YMnZr₅Mo₁₁O₄₈ (Cm, monoclinic) was studied in HSE, where its calculated minimum direct energy gap equals 2.57 eV and its calculated E_gap with SO coupling equals 2.55 eV.